MS-B86bl gives the Mn-Cu-Ga compound Mn2CuGa (P4/mmm, No. 123) a net magnetic moment μ of 1.51 Bohr magnetons per atom.
DFT (LDA) predicts that the iron tin fluoride Fe7Sn7F34 (C2/m, No. 12) (on the lattice of Fe7Pb7F34) has a net magnetic moment μ of 0.71 Bohr magnetons per atom.
DFT (r2SCAN) predicts that the neptunium gold germanide NpAu2Ge2 (I4/mmm, No. 139) (remark: not the ground state) has a net magnetic moment μ of 0.81 Bohr magnetons per atom.
r2SCAN+D3(BJ) gives CuSiO3 (Pmma, No. 51) (-0.8% biaxial strain in the (001) plane) (remark: not the ground state) a net magnetic moment μ of 0.20 Bohr magnetons per atom.
r2SCAN+D3(BJ) predicts that the V-Zn-Ga compound VZnGa (P6_3/mmc, No. 194) has a net magnetic moment μ of 0.51 Bohr magnetons per atom.
DFT (PBEsol) gives FeCo2Ge4 (C2/m) a net magnetic moment μ of 0.10 Bohr magnetons per atom.
r2SCAN+SOC gives the V-Co compound VCo (Pm-3m, No. 221) (+1.5% uniaxial strain along [111]) a net magnetic moment μ of 0.98 Bohr magnetons per atom.
MS-PBEl gives the Mg-Hf-Ti-Pt compound Mg3HfTi2Pt6 (Cmmm, No. 65) a net magnetic moment μ of 0.13 Bohr magnetons per atom.
WC predicts that the Ta-Co-Ga compound TaCo4Ga3 (I4/mmm, No. 139) has a net magnetic moment μ of 0.28 Bohr magnetons per atom.
DFT (PBEsol) predicts that the Er-Zr-Bi compound ErZrBi (P4/nmm, No. 129) (at 4.5 GPa) (remark: doubtful: the cells may be in different spin or electronic states, so their differences needn't come from the stated change) has a net magnetic moment μ of 0.80 Bohr magnetons per atom.
OFR2 predicts that the Fe-Pt-Ga compound FePt2Ga (I4/mmm, No. 139) (+1% uniaxial strain along [001]) has a net magnetic moment μ of 0.84 Bohr magnetons per atom.
DFT (r2SCAN) gives the indium cadmium titanium chloride InCdTiCl6 (P312, No. 149) a net magnetic moment μ of 0.11 Bohr magnetons per atom.